DFT results

We ran HSE06+D3 on a sheet of SrO4Cl2 [Ccce] (1 layer) and found that its ionization potential is 5.7 eV.
When the (11-20) facet of PdNiF6 [R-3] (7.4 Å thick layer) is calculated with r2SCAN+rVV10, the electron affinity is 7.6 eV.